AuBa2O6W (C2/m, no. 12)
functional: PBEsol
volume: 14.9 Å³ per atom

As3Cl3S2Se (R3, no. 146)
functional: r2SCAN+D3(BJ)
volume: 23.0 Å³ per atom